{"compound": "α-Al2O3", "space_group": "#167", "system": "lanthanum–lanthanum complex (La_Al–La_Al), charge +1, spin 1/2, about C1 symmetry, nucleus: O with 4 Al at 1.84 to 1.99 Å, 2.57 Å from the atom with the most spin", "method": "DD-PBE0 on HSE06 geometries", "¹⁷O isotropic hyperfine coupling constant [MHz]": -3.39, "axial component of the ¹⁷O hyperfine tensor, (A∥ − A_iso)/2 [MHz]": -4.05, "electric quadrupole interaction constant eQV_zz/h of O-17 [MHz]": 2.38, "N↑ − N↓ in the atom's Voronoi cell [electrons]": 0.020}
{"compound": "baddeleyite-type HfO2", "system": "titanium–carbon complex (Ti_Hf–C_O), charge +1, spin 1/2, on the O site with 3 Hf at a mean 2.08 Å, about C1 symmetry, nucleus: O with 1 C at 1.39 Å, 1 Ti at 2.06 Å and 2 Hf at 2.34 to 2.56 Å, 1.39 Å from the atom with the most spin", "method": "HSE06 hybrid DFT", "remark": "this charge is never the stable one", "¹⁷O isotropic hyperfine coupling constant [MHz]": -14.7, "axial component of the ¹⁷O hyperfine tensor, (A∥ − A_iso)/2 [MHz]": -18.1, "electric quadrupole interaction constant eQV_zz/h of O-17 [MHz]": -6.96, "quadrupolar asymmetry parameter ηQ": 0.16, "N↑ − N↓ in the atom's Voronoi cell [electrons]": 0.110, "site-projected net spin of s character (PAW sphere) [electrons]": 0.002}